Computed values

crystal  symmetry  system  functional  remark  result
single interstitial Rh atom in a-La$_{2}$O$_{3}$  -  q = +1, midgap Fermi level, mean over the most stable site in each supercell  DD-PBE0 on r²SCAN geometries  not checked against measurements; a learned potential made the glass; the glass settled further in some cells  solution energy (against a free Rh atom) -3.88 eV
Zr  P6$_{3}$/mmc  Au$_{Zr}$ defect  r2SCAN  not checked against measurements  solution energy (against bulk Au) -0.73 eV
ZrSi$_{2}$  Cmcm  O bound to the Zr vacancy, O coordinated by 2 Si, vacancy formation energy included, O referenced to O$_{2}$ gas and removed Zr to elemental Zr  RPBE on rescaled r²SCAN geometries  not checked against measurements  solution energy (without zero-point energy) 1.78 eV; solution energy (with zero-point energy from r2SCAN) 1.81 eV
ScAl  Pm$\bar{3}$m  Sb$_{Al}$ defect  RPBE on r²SCAN geometries  not checked against measurements  solution energy (against bulk Sb and bulk Al) 0.31 eV
RuSi  Pm-3m  Li on Ru's site, rich limits set by the pure elements or spontaneous vacancies, ignoring other compounds  RPBE on r²SCAN geometries  not checked against measurements  solution energy (Ru-rich, Li from bulk Li) 0.90 eV; solution energy (Si-rich, Li from bulk Li) 0.43 eV
Ni2Si  Pnma  interstitial Al  r2SCAN  not checked against measurements; it pushes an atom of Si off its site  solution energy (against bulk Al) 3.03 eV
TiAl$_{3}$  I4/mmm  vanadium-for-Al substitution, lowest-energy inequivalent site  optB86b-vdW on r²SCAN geometries  not checked against measurements  solution energy (against bulk V and bulk Al) 0.84 eV
NbC  Fm$\bar{3}$m  vanadium-for-Nb substitution, rich limits from the elemental reference phases or the onset of spontaneous vacancy formation, neglecting secondary compound phases  optB86b-vdW on r²SCAN geometries  not checked against measurements  solution energy (Nb-rich, V from bulk V) -0.57 eV; solution energy (C-rich, V from bulk V) -0.69 eV